We ran r2SCAN+D3(BJ) on HfS4Sn [C2/c] and found that its formation enthalpy is -1.19 eV atom⁻¹. We ran revTPSS on BiTaO4 [P-1] (remark: doubtful: it includes the strain energy of another functional's geometry) and found that its formation enthalpy is -2.21 eV atom⁻¹. When Ir2CoGe4 [C2/m] is calculated with DFT-PBEsol, the formation enthalpy is -0.27 eV atom⁻¹. When IrO2 [Pa-3] is calculated with DFT-PBEsol, the formation enthalpy is -0.81 eV atom⁻¹. In the lab, IrO2 (P42/mnm) shows a formation enthalpy of -240.2 kJ/mol.